Simulation summary

Task: estimate the HISS result for an O vacancy near the interface of amorphous Al2O3 on amorphous InGa3Zn2O8 (6.5 Å into the amorphous InGa3Zn2O8 from interface 2, at a site bonded to 1 Ga + 2 In + 1 Zn) (remark: one site in one model; a metastable level in HSE06; the same calculation in HSE06 missed its lab check).
Answer: transition level above valence band of amorphous InGa3Zn2O8 (+1/0) 2.60 eV